Calculated properties

compound, system, functional, remark, result
diamond (carbon), "point defect Ni(C), charge +1, spin 1/2, about C2v symmetry, nucleus: C with 4 C at 1.52 to 1.56 Å, 2.47 Å from the atom with the most spin, mean of 4 alike", r2SCAN on HSE06 geometries, in a test radical the isotropic part was over 25% off the all-electron value, isotropic ¹³C hyperfine coupling a -9.43 MHz; axial ¹³C hyperfine coupling b (A∥ = a + 2b) 0.75 MHz
β-silicon carbide, "point defect Mn(Si), 3C polytype, charge -1, spin 2, about Cs symmetry, nucleus: C with 3 Si at 1.83 to 1.86 Å and 1 Mn at 2.01 Å, 2.01 Å from the atom with the most spin", DFT-HSE06, -, isotropic ¹³C hyperfine coupling a -11.6 MHz; axial ¹³C hyperfine coupling b (A∥ = a + 2b) -1.64 MHz; net spin on the atom (in its Voronoi cell) -0.052 electrons; net s spin on the atom (in its PAW sphere) -0.008 electrons; net p spin on the atom (in its PAW sphere) -0.053 electrons